Calculated properties

* cubic ZnS(110) with a tetragonal Nb4O5(100) overlayer: r2SCAN+rVV10 with HSE06 band edges (remark: this method failed a lab check: a barrier's change between two metals on one substrate) electron barrier 1.43 eV, hole barrier 1.98 eV
* Cu3Ag/a-ZrO2 gate stack: r2SCAN with HSE06 band edges (remark: a learned potential made the glass; doubtful) hole barrier 3.86 eV
* sodalite-type Cd4Al6O12Te: r²SCAN strain at the best simple match to Si(111) 14.2 %
* Ti(0001) on YF3(010) (β-YF3 structure): r2SCAN+rVV10 (remark: this method failed a lab check: a work of adhesion's change between two substrates) work of separation 0.940 J/m², work of adhesion (at most twice the metal's surface energy) 0.943 J/m², contact angle 127 degrees
* P63/mmc Ta4AlC3(0001) on Pn-3m Cu2O(111): r2SCAN+rVV10 shortest distance across 2.01 Å, interface dipole 0.543 eV
* orthorhombic SrZnO2(001) on top of hexagonal WSe2(0001): r2SCAN+rVV10 with HSE06 band edges valence offset (film less substrate) -1.56 eV, conduction offset (film less substrate) 0.877 eV
* Mg3WO6 (P2_1/c): r²SCAN volume 10.2 Å³/atom
* cubic MgAg(100)/tetragonal MoSi2(001): r2SCAN+rVV10 work of separation 2.77 J/m², shortest distance across 2.84 Å, contact potential -1.06 eV